DFT results

| Compound | System | Theory | Remark | log10(r_net / s⁻¹) per site at 150 °C, competing reactions neglected | log10(r_net / s⁻¹) per site at 250 °C, competing reactions neglected | log10(r_net / s⁻¹) per site at 350 °C, competing reactions neglected | log10(r_net / s⁻¹) per site at 450 °C, competing reactions neglected |
|---|---|---|---|---|---|---|---|
| methylated a-SiO₂ (SiOCH model) with 2.8 Si-CH₃ and 1.4 OH per nm² | reaction OH* + Hthd → thd* + H2O (Hthd = 2,2,6,6-tetramethyl-3,5-heptanedione (enol)), supercell area 1.45 nm², p_gas = 10 Pa | transition-state theory on rev-vdW-DF2//r²SCAN+rVV10 | this method missed its lab check on sticking probabilities; a higher saddle may lie on the way; one patch of a glass that a learned potential made; the slab may have a lower form | -15.5 | -13.1 | -11.5 | -10.3 |